Simulation summary

Calculations on reacted SiH2Cl2 (split into ClH2Si (on Ni and Si) and Cl (on Si)) on clean (010) face of orthorhombic NiSi (Pnma, shortest axis b) (adsorbed at a surface density of 0.89 × 10¹⁴ per cm²) with r²SCAN on r²SCAN+rVV10 geometries (remark: the thin slab distorts; the surface is metastable, as it has a lower form; other products may be lower) yield a work function with the adsorbate of 4.77 eV.